Simulation summary

Q: What does r2SCAN+rVV10 give for an adsorbed 6-atom In cluster on hydroxylated monoclinic-phase HfO$_{2}$($\bar{1}$11) carrying 2.3 terminal and 2.3 bridging OH per nm² (most stable isomer not lying flat on the surface)?
A: The r$_{min}$(In-In) within the cluster is 2.80 Å, the shortest distance to a surface O atom is 2.34 Å, the Σq_Bader over the cluster atoms is 0.65 e, the net spin magnetization of the cluster by Hirshfeld partitioning is 0.0 μ_B and the adhesion energy of the cluster to the support, without cluster relaxation energy (positive = attractive) is 3.63 eV.

Task: estimate the r2SCAN+rVV10 result for In_3 cluster on clean Si-Co-Si-trilayer-terminated CoSi$_{2}$(111) (lowest-energy 2D structure, lying flat).
Answer: r$_{min}$(In-In) within the cluster 3.76 Å, shortest distance to a surface Si atom 2.89 Å, Σq_Bader over the cluster atoms 1.17 e, net spin magnetization of the cluster by Hirshfeld partitioning 0.0 μ_B and adhesion energy of the cluster to the support, without cluster relaxation energy (positive = attractive) 8.21 eV

Q: What does r2SCAN+rVV10 give for a 5-atom In cluster on Mo(110), with half a layer of O in threefold hollows (2×1) (lowest flat-lying form)?
A: The r$_{min}$(In-In) within the cluster is 3.10 Å, the shortest distance to a surface O atom is 2.38 Å, the Σq_Bader over the cluster atoms is 1.80 e, the net spin magnetization of the cluster by Hirshfeld partitioning is 0.0 μ_B and the adhesion energy of the cluster to the support, without cluster relaxation energy (positive = attractive) is 9.46 eV.

Task: estimate the DFT-PBEsol result for a 6-atom In cluster on bare cubic TaN(100), distorted (lowest heaped or upright form) (remark: a soft, vacancy-free slab, unlike the real crystal).
Answer: r$_{min}$(In-In) within the cluster 2.91 Å, shortest distance to a surface N atom 2.40 Å, Σq_Bader over the cluster atoms 0.36 e, net spin magnetization of the cluster by Hirshfeld partitioning 0.0 μ_B and adhesion energy of the cluster to the support, without cluster relaxation energy (positive = attractive) 7.41 eV

Task: estimate the DFT-PBEsol result for In_4/RuAl(110) (clean surface) (lowest-energy 2D structure, lying flat).
Answer: r$_{min}$(In-In) within the cluster 3.10 Å, shortest distance to a surface Ru atom 2.65 Å, Σq_Bader over the cluster atoms 0.70 e, net spin magnetization of the cluster by Hirshfeld partitioning 0.0 μ_B and adhesion energy of the cluster to the support, without cluster relaxation energy (positive = attractive) 8.85 eV